With rev-vdW-DF2, we obtain for GeSn4C5 (R3m) a crystallographic density Dx of 6.491 g/cc, an average nearest-neighbor distance ⟨dNN⟩ of 2.120 Å, a lattice parameter along the a axis of 2.876 Å, a unit cell dimension c of 65.09 Å and a mean first-shell distance at the Sn site of 2.904 Å.
Calculations on AlB2P3 (Cmcm) with rev-vdW-DF2 yield a crystallographic density Dx of 2.224 g/cc, an average nearest-neighbor distance ⟨dNN⟩ of 1.931 Å, a lattice parameter along the a axis of 3.381 Å, a lattice constant b of 18.39 Å, a unit cell dimension c of 6.796 Å and a mean first-shell distance at the P site of 1.893 Å.